## Br2CoCrS2 in P21/m, two-dimensional crystal, layer count 2
r²SCAN+rVV10 results
ionization energy: 6.3 eV

## Mg2Zr2Zn, (001) film, about 10 Å thick (on the ordered crystal's own axes), with In for the outermost Mg
DFT-HSE06 results
density of states within about 0.2 eV of the Fermi energy: 0.894 states/eV per atom

## Cd5ZnS6 in R3, I substituting for S (site 4 of 4), 1 in 12
MACE-MPA-0 (machine-learned potential) results
energy of substitution: 0.8 eV

## Sr3NbTi2O9 in P-3m1, Cl substituting for O (next to 2 Ti), 1 in 27
SevenNet-0 (machine-learned potential) results
energy of substitution: 3.2 eV

## As4Ga4InN in Cm, neutral antisite Ga on the As sublattice (Ga_{As}) (site 2 of 4), 30-atom supercell, referenced to the pure elements
r²SCAN+D3(BJ) results
defect formation energy: 1.6 eV

## In2Pd in I4/mcm, neutral missing In atom (v_{In}), supercell size: 24 atoms
DFT-HSE06 results
density of states within about 0.4 eV of the Fermi energy: 0.330 states/eV per atom

## Pt2Se5TeZr in Cm, two-dimensional crystal, 1 ML
r²SCAN+rVV10 results
remark: doubtful
ionization energy: 5.4 eV

## Hf2Ru in P4/mmm, (110) surface, 6.8 Å film
HISS results
calculated electronic band gap: 0.0 eV

## MoO2Sc in R-3m
DFT-PBEsol results
atomic volume: 12 A^3/atom

## (110) SnTa8 surface in I4/mmm, film 13.9 angstroms in thickness
DFT-HSE06 results
E_vac − EF: 5.1 eV

## alpha-Ta2C in P-3m1, Ge substituting for Ta, 1 in 18
r²SCAN+SOC results
energy of substitution: 3.7 eV

## Br6Cs2Mn, (111)-oriented film, with a thickness of about 12 Å, orientation given in the ordered crystal's own axes
DFT-HSE06 results
E_vac − E_CBM: 5.3 eV

## (10-11) HfN4Sc4 surface in R-3m, film 11.0 angstroms in thickness
optB88-vdW results
remark: doubtful: it includes the strain energy of another functional's geometry
specific surface energy: 2.6 J m-2

## Pt2SSe7V2 in Pm, neutral antisite S on the Se sublattice (S_{Se}) (site 7 of 7), supercell size: 24 atoms
HSE12 results
net spin magnetisation per cell: 4 μ_B
maximum site-projected spin moment: 1.361 μ_B

## Cu8Fe in I4/mmm
optB88-vdW results
remark: not the ground state
net magnetic moment μ: 0.3 μB per atom

## TaW3S7Se in Pm, neutral Se-on-S antisite (site 2 of 7), 24-atom cell, from the pure elements
HSE06+D3(BJ) results
remark: doubtful: it includes the strain energy of another functional's geometry
defect formation energy: 0.4 eV

## Ge5Si4Sn in Imm2, neutral antisite Sn on the Ge sublattice (Sn_{Ge}) (site 2 of 5), supercell size: 30 atoms
DFT (LDA) results
calculated maximum bandgap in the neighbourhood of the Fermi energy: 0.337 eV
calculated occupied-unoccupied gap: 0.337 eV

## (10-10) Ni2Pd surface in P-3m1, film 9.0 angstroms in thickness
DFT-r2SCAN results
net magnetic moment μ: 0.7 μB per atom

## Co5Mn3 in Pmm2
MACE-MPA-0 (machine-learned potential) results
atomic volume: 11 A^3/atom

## (100) HgMgS2 surface in Pna21, film 10.6 angstroms in thickness
DFT-HSE06 results
ionization energy: 6.7 eV

## GeMgO6Y2 in R-3
DFT-PBEsol results
atomic volume: 11 A^3/atom

## (100) Pb5Se4Te surface in I4/mmm, film 8.7 angstroms in thickness
DFT-HSE06 results
avg. NN distance rNN: 2.894 angstrom
height difference between the highest and lowest nuclei in the film: 8.036 angstrom
minimum distance between any two atoms: 2.857 angstrom

## AlPSZn, (11-20)-oriented film, with a thickness of about 13 Å, orientation given in the ordered crystal's own axes
DFT-HSE06 results
calculated electronic band gap: 2.6 eV

## IrLa3Pd2Sn3 in P-62m
DFT-HSE06 results
remark: doubtful: it includes the strain energy of another functional's geometry
E_f: -1.1 eV/atom